Simulation summary

Formula; System; Functional; Remark; Result
wurtzite AlN with 16.7% Zn and 16.7% Zr on the cation sublattice; stress-free, one quasi-random Al32Zn8Zr8N48 cell, single domain; LDA; the same calculation in r2SCAN+rVV10 missed its lab check; "d33 15.4 pm/V; d31 -6.0 pm/V; d15 -4.1 pm/V; d33,f with in-plane substrate clamping, along c 9.16 pm/V"
Cu(111) with a 0.25 ML iodine adlayer; -; PBEsol; the added element's arrangement is assumed; work function 4.6 eV